crystal  symmetry  case  theory  remark  free-to-bound emission linewidth at 300 K (electron capture in charge state 0) [eV]
Al5As3S3  Pmm2, No. 25  N-on-S substitution, Wyckoff position 2h (0.5, 0.34, 0.27)  r²SCAN with HSE06 band edges  further charges may be stable  0.51
RbSmO2  R-3m, No. 166  N-on-O substitution  r²SCAN with HSE06 band edges  -  0.60